{"compound": "TaNiP", "space_group": "P21/m", "method": "r2SCAN", "calculated band gap with spin-orbit coupling [eV]": 0.00}
{"compound": "tetragonal NaInPb", "space_group": "P4/nmm, No. 129", "method": "HSE06", "calculated band gap with spin-orbit coupling [eV]": 0.00}
{"compound": "IrZn3", "space_group": "I4/mmm", "method": "r2SCAN", "calculated band gap with spin-orbit coupling [eV]": 0.00}
{"compound": "tetragonal TiFePt14", "space_group": "P4/mmm, No. 123", "method": "r2SCAN", "calculated band gap with spin-orbit coupling [eV]": 0.00}
{"compound": "tetragonal Ni3AuZn2", "space_group": "P4/mmm, No. 123", "method": "r2SCAN", "calculated band gap with spin-orbit coupling [eV]": 0.00}
{"compound": "tetragonal MgHf2Nb", "space_group": "P4/mmm, No. 123", "method": "r2SCAN", "calculated band gap with spin-orbit coupling [eV]": 0.00}
{"compound": "monoclinic K4CdPd3O8", "space_group": "C2/m, No. 12", "method": "HSE06", "calculated band gap with spin-orbit coupling [eV]": 1.90}
{"compound": "trigonal Li2HfAsP", "space_group": "P3m1, No. 156", "method": "HSE06", "calculated band gap with spin-orbit coupling [eV]": 0.00}
{"compound": "tetragonal CuGe2Te4", "space_group": "P-42m, No. 111", "method": "r2SCAN+rVV10", "calculated band gap with spin-orbit coupling [eV]": 0.00}
{"compound": "MgPdAu4", "space_group": "C2/m", "method": "r2SCAN", "calculated band gap with spin-orbit coupling [eV]": 0.00}
{"compound": "Sr5In2Bi6", "space_group": "Pbam", "method": "r2SCAN+rVV10", "calculated band gap with spin-orbit coupling [eV]": 0.00}
{"compound": "hexagonal CaIr2Ga9", "space_group": "P6/mmm, No. 191", "method": "r2SCAN", "calculated band gap with spin-orbit coupling [eV]": 0.00}
{"compound": "tetragonal TiPt9Zn2", "space_group": "P4/mmm, No. 123", "method": "r2SCAN", "calculated band gap with spin-orbit coupling [eV]": 0.00}
{"compound": "Zr2SnGeTe2", "space_group": "P-4m2", "method": "r2SCAN", "calculated band gap with spin-orbit coupling [eV]": 0.00}
{"compound": "monoclinic SrAu2(NH3)2", "space_group": "C2/m, No. 12", "method": "HSE06", "calculated band gap with spin-orbit coupling [eV]": 0.00}
{"compound": "Y6Sb3AsSe2", "space_group": "C2/m", "method": "r2SCAN+rVV10", "calculated band gap with spin-orbit coupling [eV]": 0.00}
{"compound": "orthorhombic YZr5Si5O20(PO4)", "space_group": "C222, No. 21", "method": "HSE06", "calculated band gap with spin-orbit coupling [eV]": 5.84}
{"compound": "trigonal SrNbTeO6", "space_group": "P-31c, No. 163", "method": "HSE06", "calculated band gap with spin-orbit coupling [eV]": 0.00}
{"compound": "rhombohedral Hf4O", "space_group": "R-3, No. 148", "method": "r2SCAN", "calculated band gap with spin-orbit coupling [eV]": 0.00}
{"compound": "rhombohedral Au6In2Si", "space_group": "R-3m, No. 166", "method": "r2SCAN", "calculated band gap with spin-orbit coupling [eV]": 0.00}
{"compound": "LaSnOS2", "space_group": "P4/nmm", "method": "HSE06", "calculated band gap with spin-orbit coupling [eV]": 0.00}
{"compound": "rhombohedral Mn2CrVTe6", "space_group": "R3, No. 146", "method": "r2SCAN+rVV10", "calculated band gap with spin-orbit coupling [eV]": 0.00}
{"compound": "tetragonal CoRh5Ir4", "space_group": "P4/mmm, No. 123", "method": "r2SCAN", "calculated band gap with spin-orbit coupling [eV]": 0.00}
{"compound": "orthorhombic CoTaTe4", "space_group": "Pmn21, No. 31", "method": "r2SCAN+rVV10", "calculated band gap with spin-orbit coupling [eV]": 0.00}